1. TiAl(101)/Mo5Si3(101) stack: r2SCAN+rVV10 work of separation 4.19 J/m², shortest distance across 2.57 Å, contact potential -0.08 eV
2. Fe(110) on top of AlN(10−10): r2SCAN+rVV10 (remark: this method failed its lab check) work of separation 2.75 J/m², work of adhesion (at most twice the metal's surface energy) 2.75 J/m², contact angle 92 degrees [observed: Fe on AlN: work of adhesion = 0.624 J/m² (1873 K, liquid metal, contact angle)]